Simulation summary

1. hexagonal Laves phase Ru2Sc, neutral ruthenium monovacancy, 6h position, fractional coordinates 0.83, 0.66, 0.25, under ruthenium-rich conditions: r2SCAN meta-GGA energy of formation 1.60 eV
2. ordered ZnSnSb1.5As0.5 (C2, #5), (100) slab, top layer half a layer of Sb, then ZnSn, from the bulk band edges: r2SCAN+rVV10 E_vac − E_VBM 4.67 eV